DFT results

According to r2SCAN ΔSCF on r2SCAN+rVV10 geometries, a surface Ir atom (bonded to H and 9 Ir; level with the adsorbate-free surface's top heavy atom; one of 2 alike) beside reacted SiH(NMe2)3 (split into C6H18N3Si (on Ir) and H (on Ir)) on clean (111) surface of iridium (at a coverage of 0.98/nm²) (remark: its lab check passed, but had no case like this; other products may be lower) has an Ir 4f7/2 binding energy (referenced to the Fermi level, calibrated to one measured line) of 60.32 eV, an Ir 4f7/2 binding energy shift relative to the substrate peak of -0.48 eV, an initial-state contribution to the Ir 4f7/2 core-level shift relative to the substrate peak of -0.49 eV and a final-state relaxation term in BE(Ir 4f7/2) − BE(substrate Ir 4f7/2) of 0.01 eV.